DFT results

NbC (Fm-3m, cubic), Mg dissolved, rich limits set by the pure elements or spontaneous vacancies, ignoring other compounds by DFT-r2SCAN (remark: this method missed its lab check; this route is in doubt) → equilibrium activation energy of diffusion by Nb vacancies, from its most stable site (Nb-rich) 8.15 eV, equilibrium activation energy of diffusion by Nb vacancies, from its most stable site (C-rich) 8.08 eV
Nb4N3 (I4/mmm, tetragonal), Mg dissolved, rich limits set by the pure elements or spontaneous vacancies, ignoring other compounds by DFT-r2SCAN (remark: this method missed its lab check) → equilibrium activation energy of diffusion by Nb vacancies, from its most stable site (Nb-rich) 5.13 eV, equilibrium activation energy of diffusion by Nb vacancies, from its most stable site (N-rich) 3.50 eV